| formula | space group | system | functional | result |
|---|---|---|---|---|
| YAlO3 | R32 | at 2 GPa | DFT (PBE) | calculated lowest direct bandgap 4.285 eV |
| tetragonal Ba2O6SnZr | P4/mmm | +1.2% biaxial strain in the (001) plane | rigid-ion Morse (force field) | strain energy per atom 4.487 meV atom⁻¹; average in-plane normal stress (+ tensile, − compressive) 4.032 GPa |